Crystal  System  Functional  Remark  Quadrupole coupling C_Q of ¹⁷O [MHz]
underdense amorphous InGaZnO4 of density 5.53 g/cm³  O atom (bonded to 2 Ga and 2 Zn at 1.84 to 2.47 Å), pristine structure from quench run 3  r2SCAN with semicore states  such values missed their lab check; a learned potential made the glass  -4.16